DFT results

CsGdZnTe3 [Cmcm] | r2SCAN | spin contribution to the Gd magnetic moment: 7.02 Bohr magnetons
BaGd2CuO5 [Pnma] | LDA | spin contribution to the Gd magnetic moment: 6.76 Bohr magnetons | spin contribution to the Cu magnetic moment: 0.49 Bohr magnetons
Gd2O3 [Ia-3] | AM05 | spin contribution to the Gd magnetic moment: 6.78 Bohr magnetons
half-Heusler GdPdBi | LAK | spin contribution to the Gd magnetic moment: 7.09 Bohr magnetons
Ba2GdInTe5 [Cmc21] | r²SCAN+D4 | spin contribution to the Gd magnetic moment: 7.02 Bohr magnetons
Gd(NO3)(OH)2 [P2_1, no. 4] | r²SCAN+D3 | spin contribution to the Gd magnetic moment: 6.89 Bohr magnetons
GdIn3 [Pm-3m, no. 221] | HSE06 | spin contribution to the Gd magnetic moment: 7.19 Bohr magnetons